## RhSiTe (P21/c), (100) surface, slab: large
the study of adsorption in HSE06 (starting from r2SCAN+rVV10's structures) results
adsorption energy of CO by HSE06: -1.27 eV

## tetragonal F6 Mg2 Ni1 (P42/mnm), (110) surface plane
the study of adsorption in HSE06 (starting from r2SCAN's structures) results
adsorption energy of CO by HSE06: -0.64 eV

## monoclinic Fe1 Mg1 N4 Si2 (P21), (10-1) surface plane, slab: large
the study of adsorption in HSE06 (starting from r2SCAN's structures) results
adsorption energy of CO by HSE06: -0.63 eV

## monoclinic I9 Os1 Re2 (P21/m), (010) surface plane, slab: large
the study of adsorption in HSE06 (starting from r2SCAN+rVV10's structures) results
adsorption energy of CO by HSE06: -0.49 eV

## tetragonal Cu1 Ga1 S4 Sn1 (I-4), (001) surface plane, slab: large
the study of adsorption in HSE06 (starting from r2SCAN's structures) results
adsorption energy of CO by HSE06: -0.59 eV

## monoclinic Pd1 Se3 Si1 (C2/m), (20-1) surface plane
the study of adsorption in HSE06 (starting from r2SCAN+rVV10's structures) results
adsorption energy of CO by HSE06: 0.02 eV

## orthorhombic Cr1 Cu1 Hf1 S4 (Imma), (110) surface plane, slab: large
the study of adsorption in HSE06 (starting from r2SCAN's structures) results
adsorption energy of CO by HSE06: -0.68 eV

## SmTiO2N (Pc), (010) surface
the study of adsorption in HSE06 (starting from r2SCAN's structures) results
adsorption energy of CO by HSE06: -1.01 eV

## tetragonal Ag2 Ba2 Ni1 O2 Se2 (I4/mmm), (105) surface plane
the study of adsorption in HSE06 (starting from r2SCAN's structures) results
adsorption energy of CO by HSE06: -1.27 eV

## Te1 Zn1, (210) surface plane, slab: large
the study of adsorption in HSE06 (starting from r2SCAN+rVV10's structures) results
adsorption energy of CO by HSE06: -0.18 eV

## monoclinic Cs1 Cu1 Hf1 Se3 (P21/m), (001) surface plane
the study of adsorption in HSE06 (starting from r2SCAN+rVV10's structures) results
adsorption energy of CO by HSE06: -0.53 eV

## honeycomb Li2IrO3, (001) surface plane, slab: large
the study of adsorption in HSE06 (starting from r2SCAN's structures) results
adsorption energy of CO by HSE06: -0.86 eV

## triclinic Ge4 Hf1 Sc2 Se9 (P-1), (-111) surface plane, slab: large
the study of adsorption in HSE06 (starting from r2SCAN+rVV10's structures) results
adsorption energy of CO by HSE06: -0.52 eV

## monoclinic Ag1 Al2 Br8 (C2/m), (110) surface plane
the study of adsorption in HSE06 (starting from r2SCAN+rVV10's structures) results
adsorption energy of CO by HSE06: -0.01 eV

## rhombohedral Be1 Se1 Te1 Zn1 (R3m), (11-20) surface plane, slab: large
the study of adsorption in HSE06 (starting from r2SCAN's structures) results
adsorption energy of CO by HSE06: -0.62 eV

## AgAlGeS4 (Pc), (010) surface
the study of adsorption in HSE06 (starting from r2SCAN's structures) results
adsorption energy of CO by HSE06: -0.48 eV

## trigonal K1 Nb8 O14 (P-3m1), (0001) surface plane
the study of adsorption in HSE06 (starting from r2SCAN's structures) results
adsorption energy of CO by HSE06: -1.52 eV

## Cu2ZnSiSe2S2 (C2), (100) surface, slab: large
the study of adsorption in HSE06 (starting from r2SCAN's structures) results
adsorption energy of CO by HSE06: -0.57 eV

## tetragonal Be1 Ga2 Se4 (I-42m), (103) surface plane
the study of adsorption in HSE06 (starting from r2SCAN+rVV10's structures) results
adsorption energy of CO by HSE06: -0.50 eV

## CuZn2ScS4 (I-42m), (101) surface, slab: large
the study of adsorption in HSE06 (starting from r2SCAN's structures) results
adsorption energy of CO by HSE06: -0.55 eV

## orthorhombic Ag1 Ba1 Na1 O4 Si1 (P212121), (110) surface plane
the study of adsorption in HSE06 (starting from r2SCAN's structures) results
adsorption energy of CO by HSE06: -0.27 eV

## tetragonal O5 P1 V1 (P4/n), (001) surface plane
the study of adsorption in HSE06 (starting from r2SCAN+rVV10's structures) results
adsorption energy of CO by HSE06: -0.04 eV

## orthorhombic Ir1 Pd1 S2 Sb1 Sn1 (Pca21), (010) surface plane, slab: large
the study of adsorption in HSE06 (starting from r2SCAN+rVV10's structures) results
adsorption energy of CO by HSE06: -1.61 eV

## orthorhombic O1 V1 (Pmmn), (010) surface plane
the study of adsorption in HSE06 (starting from r2SCAN's structures) results
adsorption energy of CO by HSE06: -1.05 eV
adsorption energy of H2O by HSE06: -0.54 eV
adsorption energy of CO less that of H2O by HSE06: -0.51 eV

## V6Rh27Cd17Zn12Ge (Fmm2), (001) surface
the study of adsorption in HSE06 (starting from r2SCAN's structures) results
remark: on one of two sides that nearly tie
adsorption energy of CO by HSE06: -0.09 eV
adsorption energy of H less that of CO by HSE06: -0.01 eV

## rhombohedral Ga2 Hg1 Se2 (R-3m), (0001) surface plane
the study of adsorption in HSE06 (starting from r2SCAN+rVV10's structures) results
adsorption energy of CO by HSE06: 0.03 eV

## tetragonal Ag2 Al1 B1 Se4 (I-4), (110) surface plane
the study of adsorption in HSE06 (starting from r2SCAN's structures) results
adsorption energy of CO by HSE06: -1.23 eV

## tetragonal Be1 Te2 Zn1 (I-42d), (110) surface plane
the study of adsorption in HSE06 (starting from r2SCAN's structures) results
adsorption energy of CO by HSE06: -0.67 eV

## tetragonal Ag1 Al1 Be2 Te4 (I-4), (110) surface plane, slab: large
the study of adsorption in HSE06 (starting from r2SCAN+rVV10's structures) results
adsorption energy of CO by HSE06: -0.79 eV

## orthorhombic Co1 F12 Li1 Mg4 (P21212), (310) surface plane
the study of adsorption in HSE06 (starting from r2SCAN's structures) results
adsorption energy of CO by HSE06: -0.52 eV

## ZnAlCrS4 (P4122), (110) surface
the study of adsorption in HSE06 (starting from r2SCAN's structures) results
adsorption energy of CO by HSE06: -0.70 eV

## orthorhombic Ca3 Hf1 P2 Se2 (Cmmm), (021) surface plane
the study of adsorption in HSE06 (starting from r2SCAN+rVV10's structures) results
adsorption energy of CO by HSE06: -0.54 eV